First-principles data

Al3BaSi in I4mm was studied in r²SCAN (remark: doubtful: two programs disagree under PBEsol), where its volume equals 23 Å^3/atom. Within PBEsol, Sr2Rb2AsSb in P4mm is found to have a harmonic mean of the directional hole effective masses of 0.946 m_0, a VRH shear modulus G of 7.61 GPa, a modulus of elasticity (Hill average) of 19.93 GPa, a C11 of 33.82 GPa and a C12 of 3.64 GPa. Ag2LaZn3 in P6/mmm was studied in HSE06, where its average DOS within approximately ±0.2 eV of the Fermi level equals 0.432 states/eV per atom. Hf3CO2 in Immm (under biaxial strain of -2% in the (001) plane) was studied in SCAN, where its theoretical band gap Eg equals 0.0 eV. InLiTe2 in P3m1 was studied in PBEsol, where its harmonic mean of the directional hole effective masses equals 0.370 m_0. Ag2KPSe4 in I-42m was studied in HSE06, where its CBM effective mass equals 0.19 m_0. NiFe3Mn4 in P4/mmm was studied in r²SCAN, where its ρ equals 7.541 g cm⁻³, its average distance from each atom to its closest neighbor equals 2.499 Å and its cell length a equals 2.844 Å. Within GFN1-xTB (tight binding), In3Al2NP4 in Imm2 (remark: without LO-TO splitting) is found to have a maximum zone-center phonon frequency (no LO-TO splitting) of 492 cm^-1. Within BEEF-vdW, Ir2Mn in Cmmm ([010] axis strained uniaxially by +2.4%) is found to have a volume of 14 Å^3/atom. HfTaAg in P4/nmm was studied in r²SCAN, where its enthalpy of formation equals 0.0 eV atom⁻¹. TiPdNiAu in I-4m2 was studied in SevenNet-0 (machine-learned potential), where its volume equals 15 Å^3/atom. Within r²SCAN, PdSn2 in I4/mcm (remark: without LO-TO splitting) is found to have a maximum zone-center phonon frequency (no LO-TO splitting) of 171 cm^-1. SnHf3Zn4O12 in P-1 was studied in PBEsol, where its K0 equals 187 GPa. C2I4S2 in P21/c was studied in ωB97X, where its theoretical band gap Eg equals 7.0 eV. Within r2SCAN+D3(BJ), Ta2MgO6 in Amm2 (remark: doubtful) is found to have a CBM effective mass of 1.52 m_0. ordered SnS1.5Se0.5 in Ima2 was studied in HSE06, where its theoretical minimum direct energy gap equals 1.629 eV.